DFT results

| Formula | Space group | Functional | Imaginary refractive index (193 nm) |
|---|---|---|---|
| HgMg5O6 | No. 187 | PBEsol | 0.600 |